First-principles data

Compound & Symmetry & Case & Method & Remark & Log10 of the solubility in F atoms per host atom (100 °C) & Log10 of the solubility in F atoms per host atom (400 °C) & Log10 of the solubility in F atoms per host atom (800 °C) \\
\hline
hexagonal Hf & P63/mmc & F trapped at a vacancy, vacancies in thermal equilibrium, HF and H2 partial pressures of 1 bar each, neglecting compound formation & r²SCAN+rVV10 on rescaled r²SCAN geometries & not checked against measurements & -12.8 & -8.7 & -6.7 \\
VN & P-6m2 & interstitial F, under 1 bar of F2, if no compound forms & r2SCAN meta-GGA & not checked against measurements & -32.1 & -20.2 & -14.6 \\